First-principles data

PBEsol run on InAlO3 [R3c], -0.5% (11-20) biaxial strain finished: hole mass (harmonic mean over directions) = 2.738 m_e, energy relative to the unstrained cell = 0.626 meV/atom, mean in-plane stress, positive in tension = -1.635 GPa
PBEsol run on Sc2MgHfO6 [R-3], at 3 GPa (remark: doubtful) finished: hole mass (harmonic mean over directions) = 2.405 m_e